First-principles data

We ran HSE06 on the complex formed by an interstitial Li atom and Ag incorporated on the Zn sublattice (Li(i)–Ag(Zn)) in zincite (ZnO) (charge +1, spin 1/2, about Cs symmetry, nucleus: Zn with 4 O at 1.95 to 1.99 Å, 2.97 Å from the atom with the most spin, mean of 2 alike) (remark: the isotropic part lacks core polarization) and found that its isotropic ⁶⁷Zn hyperfine coupling a is -6.82 MHz and its axial ⁶⁷Zn hyperfine coupling b (A∥ = a + 2b) is -0.81 MHz.
We ran PBEsol on HSE06 geometries on the complex formed by Zn incorporated on the Sn sublattice and Zn incorporated on the Sn sublattice (Zn(Sn)–Zn(Sn)) in rutile SnO2 (charge -3, spin 1/2, about Cs symmetry, nucleus: Zn with 6 O at 2.01 to 2.15 Å, part of the defect, 2.15 Å from the atom with the most spin) (remark: a mean over unlike nuclei or directions; another electronic state than HSE06's; the isotropic part lacks core polarization) and found that its isotropic ⁶⁷Zn hyperfine coupling a is -13.7 MHz and its axial ⁶⁷Zn hyperfine coupling b (A∥ = a + 2b) is -2.00 MHz.
We ran HSE06 on the complex formed by antisite Zn on the Ga sublattice and Li incorporated on the Zn sublattice (Zn(Ga)–Li(Zn)) in InGaZnO4 [P2/m] (Ga and Zn ordered in rows, charge -1, spin 1/2, about C1 symmetry, nucleus: Zn with 5 O at 1.98 to 2.24 Å, part of the defect, 2.01 Å from the atom with the most spin) (remark: the isotropic part lacks core polarization) and found that its isotropic ⁶⁷Zn hyperfine coupling a is -15.2 MHz and its axial ⁶⁷Zn hyperfine coupling b (A∥ = a + 2b) is -0.62 MHz.
We ran r2SCAN on HSE06 geometries on Zn on Al's site next to a vacancy of Al in alpha-Al2O3 [R-3c] (charge -2, spin 1, about C1 symmetry, nucleus: Zn with 6 O at 1.93 to 2.20 Å, part of the defect, 3.75 Å from the atom with the most spin) (remark: the isotropic part lacks core polarization) and found that its isotropic ⁶⁷Zn hyperfine coupling a is -13.4 MHz and its axial ⁶⁷Zn hyperfine coupling b (A∥ = a + 2b) is 3.07 MHz.
When the complex formed by a vacancy on the Al sublattice and Zn incorporated on the Al sublattice (V(Al)–Zn(Al)) in wurtzite AlN (charge -1, spin 3/2, about Cs symmetry, nucleus: Zn with 4 N at 1.97 to 2.03 Å, part of the defect, 1.97 Å from the atom with the most spin) is calculated with HSE06 (remark: the isotropic part lacks core polarization), the isotropic ⁶⁷Zn hyperfine coupling a is -6.13 MHz and the axial ⁶⁷Zn hyperfine coupling b (A∥ = a + 2b) is 0.91 MHz.